Simulation summary

[DFT (PBEsol)] SrHfIrAl (F-43m): stiffness matrix element C44 = 26.98 GPa, median of the optical transition energies = 2.165 eV, νH = 0.373, longitudinal acoustic velocity (polycrystalline average) = 3.901 km s⁻¹, shear sound speed (polycrystalline) = 1.753 km s⁻¹, θD^el = 221.7 K
[MACE-MPA-0 (machine-learned potential)] Al4As3Sb (R3m): stiffness matrix element C44 = 27.39 GPa, νH = 0.313, empirical Vickers hardness estimate = 4.637 GPa, longitudinal acoustic velocity (polycrystalline average) = 5.435 km s⁻¹, shear sound speed (polycrystalline) = 2.837 km s⁻¹, θD^el = 324.4 K
[SevenNet-l3i5 (machine-learned potential)] BaTa2Se6 (P-31m): stiffness matrix element C44 = 8.62 GPa, νH = 0.386, longitudinal acoustic velocity (polycrystalline average) = 2.728 km s⁻¹, shear sound speed (polycrystalline) = 1.175 km s⁻¹, θD^el = 126.9 K
[r2SCAN meta-GGA] MgScPtCu (F-43m): stiffness matrix element C44 = 60.92 GPa, νH = 0.335, longitudinal acoustic velocity (polycrystalline average) = 4.535 km s⁻¹, shear sound speed (polycrystalline) = 2.258 km s⁻¹, θD^el = 297.3 K
[PET-OMat-S (machine-learned potential)] Zn6S3Se2Te (R3m): stiffness matrix element C44 = 23.96 GPa, νH = 0.290, longitudinal acoustic velocity (polycrystalline average) = 4.508 km s⁻¹, shear sound speed (polycrystalline) = 2.451 km s⁻¹, θD^el = 287.0 K
[SevenNet-0 (machine-learned potential)] Ti3Si4C7 (R3m): stiffness matrix element C44 = 24.45 GPa, νH = 0.380, longitudinal acoustic velocity (polycrystalline average) = 8.743 km s⁻¹, shear sound speed (polycrystalline) = 3.851 km s⁻¹, θD^el = 573.0 K
[SevenNet-l3i5 (machine-learned potential)] BaTa2F6 (P-31m): stiffness matrix element C44 = 21.62 GPa, νH = 0.371, longitudinal acoustic velocity (polycrystalline average) = 4.271 km s⁻¹, shear sound speed (polycrystalline) = 1.933 km s⁻¹, θD^el = 256.5 K
[r2SCAN meta-GGA] AuAgSn (F-43m): stiffness matrix element C44 = 9.18 GPa, νH = 0.461, longitudinal acoustic velocity (polycrystalline average) = 2.990 km s⁻¹, shear sound speed (polycrystalline) = 0.803 km s⁻¹, θD^el = 96.84 K
[MACE-MPA-0+D3(BJ) (machine-learned potential)] Mg6SeTe5 (R3): stiffness matrix element C44 = 10.60 GPa, νH = 0.363, longitudinal acoustic velocity (polycrystalline average) = 3.933 km s⁻¹, shear sound speed (polycrystalline) = 1.822 km s⁻¹, θD^el = 193.0 K
[MACE-MPA-0 (machine-learned potential)] KNa4CuO2Se (P4/mmm): stiffness matrix element C44 = 9.31 GPa, νH = 0.286, longitudinal acoustic velocity (polycrystalline average) = 4.528 km s⁻¹, shear sound speed (polycrystalline) = 2.478 km s⁻¹, θD^el = 294.0 K
[rVV10] Hf3Pt2SSe9 (P3m1): stiffness matrix element C44 = 12.96 GPa, νH = 0.242
[MACE-MPA-0 (machine-learned potential)] LaCuAl2Ga (I4mm): stiffness matrix element C44 = 66.29 GPa, νH = 0.224, longitudinal acoustic velocity (polycrystalline average) = 5.099 km s⁻¹, shear sound speed (polycrystalline) = 3.042 km s⁻¹, θD^el = 372.1 K
[SevenNet-0+D3(BJ) (machine-learned potential)] Pb3Zr2HfO9 (P3m1): stiffness matrix element C44 = 38.98 GPa, νH = 0.322, longitudinal acoustic velocity (polycrystalline average) = 4.811 km s⁻¹, shear sound speed (polycrystalline) = 2.463 km s⁻¹, θD^el = 334.9 K
[PET-OMAD-S+D3(BJ) (machine-learned potential)] LiBa2AgAs2 (P-6m2): stiffness matrix element C44 = 34.04 GPa, νH = 0.219, longitudinal acoustic velocity (polycrystalline average) = 3.863 km s⁻¹, shear sound speed (polycrystalline) = 2.316 km s⁻¹, θD^el = 260.1 K
[SevenNet-0 (machine-learned potential)] Ca3ZnAl3Cd2 (P-62m) (remark: doubtful: it relaxed to a cell whose proportions differ from the given one's by over 8%): stiffness matrix element C44 = 19.68 GPa, νH = 0.331, longitudinal acoustic velocity (polycrystalline average) = 4.133 km s⁻¹, shear sound speed (polycrystalline) = 2.079 km s⁻¹, θD^el = 243.4 K
[PET-OMAD-S (machine-learned potential)] In4GaP3Sb2 (R3m): stiffness matrix element C44 = 20.71 GPa, νH = 0.315, empirical Vickers hardness estimate = 3.380 GPa, longitudinal acoustic velocity (polycrystalline average) = 3.996 km s⁻¹, shear sound speed (polycrystalline) = 2.078 km s⁻¹, θD^el = 228.8 K
[MACE-MPA-0 (machine-learned potential)] HfZnGa2 (P4/mmm): stiffness matrix element C44 = 76.98 GPa, νH = 0.279, longitudinal acoustic velocity (polycrystalline average) = 4.758 km s⁻¹, shear sound speed (polycrystalline) = 2.635 km s⁻¹, θD^el = 343.0 K
[MACE-MPA-0 (machine-learned potential)] Zr4In3 (P6/mmm): stiffness matrix element C44 = 47.11 GPa, νH = 0.263, longitudinal acoustic velocity (polycrystalline average) = 4.565 km s⁻¹, shear sound speed (polycrystalline) = 2.590 km s⁻¹, θD^el = 304.5 K
[MACE-MPA-0 (machine-learned potential)] Ba2Zn2SiPb (P-6m2): stiffness matrix element C44 = 19.82 GPa, νH = 0.285, longitudinal acoustic velocity (polycrystalline average) = 3.231 km s⁻¹, shear sound speed (polycrystalline) = 1.772 km s⁻¹, θD^el = 187.8 K
[MACE-MPA-0 (machine-learned potential)] Nb3W3Ge2Si (P-62m): stiffness matrix element C44 = 94.60 GPa, νH = 0.329, longitudinal acoustic velocity (polycrystalline average) = 5.481 km s⁻¹, shear sound speed (polycrystalline) = 2.770 km s⁻¹, θD^el = 367.3 K
[PET-OMat-S (machine-learned potential)] Zn5S2Te3 (R3m): stiffness matrix element C44 = 20.20 GPa, νH = 0.294, longitudinal acoustic velocity (polycrystalline average) = 4.023 km s⁻¹, shear sound speed (polycrystalline) = 2.172 km s⁻¹, θD^el = 244.4 K
[DFT (PBEsol)] K2SCl6 (Fm-3m): stiffness matrix element C44 = 10.87 GPa, νH = 0.269, longitudinal acoustic velocity (polycrystalline average) = 3.424 km s⁻¹, shear sound speed (polycrystalline) = 1.924 km s⁻¹, θD^el = 218.2 K
[DFT (PBEsol)] La2CuGaAl6 (P4mm): stiffness matrix element C44 = 58.01 GPa, νH = 0.244, longitudinal acoustic velocity (polycrystalline average) = 5.557 km s⁻¹, shear sound speed (polycrystalline) = 3.235 km s⁻¹, θD^el = 395.7 K
[PET-MAD-S 1.6 (machine-learned potential)] cesium hexafluoroiodate(V) (CsIF6) (R-3): stiffness matrix element C44 = 4.74 GPa, νH = 0.240, longitudinal acoustic velocity (polycrystalline average) = 2.477 km s⁻¹, shear sound speed (polycrystalline) = 1.448 km s⁻¹, θD^el = 179.9 K
[MACE-MPA-0 (machine-learned potential)] Mg2Rh4ZnSi (P4/mmm): stiffness matrix element C44 = 81.89 GPa, νH = 0.289, longitudinal acoustic velocity (polycrystalline average) = 5.619 km s⁻¹, shear sound speed (polycrystalline) = 3.062 km s⁻¹, θD^el = 422.1 K
[MACE-MPA-0 (machine-learned potential)] BaMgCu2 (R-3m): stiffness matrix element C44 = 12.83 GPa, νH = 0.283, longitudinal acoustic velocity (polycrystalline average) = 3.354 km s⁻¹, shear sound speed (polycrystalline) = 1.845 km s⁻¹, θD^el = 208.3 K
[SevenNet-0 (machine-learned potential)] MgAl2GeN4 (I-42m): stiffness matrix element C44 = 131.3 GPa, νH = 0.279, longitudinal acoustic velocity (polycrystalline average) = 8.710 km s⁻¹, shear sound speed (polycrystalline) = 4.822 km s⁻¹, θD^el = 712.5 K
[PET-MAD-S 1.6 (machine-learned potential)] MgSc3Cu2 (P4/mmm): stiffness matrix element C44 = 45.03 GPa, νH = 0.284, longitudinal acoustic velocity (polycrystalline average) = 4.969 km s⁻¹, shear sound speed (polycrystalline) = 2.727 km s⁻¹, θD^el = 338.4 K
[EAM (force field)] Ti2CoAl8 (P4/mmm): stiffness matrix element C44 = 26.30 GPa, νH = 0.355, longitudinal acoustic velocity (polycrystalline average) = 5.420 km s⁻¹, shear sound speed (polycrystalline) = 2.569 km s⁻¹, θD^el = 333.8 K
[DFT (PBEsol)] Sr2Rh (Fm-3m): stiffness matrix element C44 = 5.32 GPa, νH = 0.336
[PET-OMat-S (machine-learned potential)] Ta3Sc2Zn (P4/mmm): stiffness matrix element C44 = 46.90 GPa, νH = 0.399, longitudinal acoustic velocity (polycrystalline average) = 3.790 km s⁻¹, shear sound speed (polycrystalline) = 1.556 km s⁻¹, θD^el = 196.6 K
[MACE-MPA-0 (machine-learned potential)] InCrO2 (R-3m): stiffness matrix element C44 = 28.05 GPa, νH = 0.294, longitudinal acoustic velocity (polycrystalline average) = 5.810 km s⁻¹, shear sound speed (polycrystalline) = 3.140 km s⁻¹, θD^el = 438.7 K